the aqueous cleavage of the Si-O bond of Si(CH3)(OH)2-OSiH3 (a cluster model of a low-k organosilicate) by water (helped by H2PO4⁻), 3 further explicit waters, etchant at 1 mol/L, associative path by PBE0-D3(BJ)/SMD//B3LYP-D4 (remark: this method missed its lab check; the change with temperature is unreliable) -> log10 of the per-bond transition state theory rate in s⁻¹ at 80 °C in 1 M etchant -0.4, log10 of the per-bond transition state theory rate in s⁻¹ at 160 °C in 1 M etchant 0.2
restructured fluorinated (-111)-oriented monoclinic ZrO2 surface with F, after exchanging 1.5 × 10¹⁴ O atoms/cm² for 2 F apiece, cell area 1.33 nm² by rev-vdW-DF2//r²SCAN+rVV10 (remark: a rebuilt layer, which a real surface needn't reach) -> vacuum level shift relative to the unmodified surface, referenced to the electrostatic potential deep in the slab -0.45 eV
TiN (100), bare, reaction HBpin → C6H12BO2* + H* (by C-H scission, on the surface's metal atoms; HBpin = pinacolborane), cell footprint 1.16 nm², gas pressure set to 10 Pa by transition-state theory on optB88-vdW//r²SCAN+rVV10 (remark: r2SCAN+rVV10 missed its lab check on sticking probabilities; with estimated vibrations) -> log10(k/s⁻¹) from the adsorbed state at 250 °C -6.6
interstitial H2 molecule in a-InGaZnO of composition In:Ga:Zn = 1:4:1 by DD-PBE0 (remark: a learned potential made the glass; not checked against measurements) -> σ of the lowest single-hop migration energy Em of H2 over void-adjacent sites (q = 0) 0.54 eV, std. dev. among sites neighboring voids of the lowest single-hop activation barrier from H2 to one metal-coordinated H plus a hydroxyl (charge 0) 0.33 eV
CoSi2 (cobalt disilicide) (space group Fm-3m, No. 225), suspended (100)-oriented film, 1.24 nm in thickness,, thickness 9 atomic layers, two Si-terminated surfaces, plus an ordered top-side F adlayer, areal density 7.1 at./nm², T = 300 K, I ∥ [001] by r²SCAN (remark: not checked against measurements) -> conductance per unit width in the ballistic limit 12.8 G₀/nm, ballistic conductance per unit area 0.799 ×10¹⁵ S/m², ballistic conductance per area normalized to the bulk value 1.01, conductivity relative to bulk at the same constant relaxation time 0.759, ballistic conductance normalized to the clean-film value in the same crystallographic direction 0.873
gas-phase dissociation InMe2(OH) → InMe2 + OH by r²SCAN-D4//ωB97X-D3(BJ) (remark: not checked against measurements) -> BDE(0 K) 3.85 eV
a-Si3N4 with an areal density of 4.3 per nm² for NH2 and 4.3 per nm² for NH, reaction [C5H7O2]* + Ti(NMe2)4 → NMe2* + [C5H7O2]Ti(NMe2)3 (Ti(NMe2)4 = tetrakis(dimethylamido)titanium) at a full inhibitor layer of acetylacetone (enol) (bound by Hacac + NH2* → C5H7O2* + NH3; 3.4 per nm²), less one molecule per cell,, cell footprint 1.16 nm², gas pressure set to 10 Pa by transition-state theory on ωB97M-V//r²SCAN+rVV10 (remark: not checked against measurements; from a constrained structure, not a true saddle; its edge-sharing tetrahedra may be unusually reactive; one patch of a glass that a learned potential made; the final products' energy is unknown; the slab has a lower form; with estimated vibrations) -> log10 of the net rate per site in s⁻¹ at 150 °C, ignoring competing reactions -42.4, log10 of the net rate per site in s⁻¹ at 250 °C, ignoring competing reactions -35.1, log10 of the net rate per site in s⁻¹ at 350 °C, ignoring competing reactions -30.1
HfCp(NMe2)3 adsorbed on bare Ru(0001), adsorbed without dissociation, 0.99/nm² by r²SCAN+rVV10 -> E_def(surface) 0.54 eV, E(adsorbate in adsorbed geometry) − E(relaxed free adsorbate) 1.91 eV, interaction energy (E_int) of the distorted fragments, adsorbate and surface -5.84 eV, non-local van der Waals contribution to the adsorption energy -1.61 eV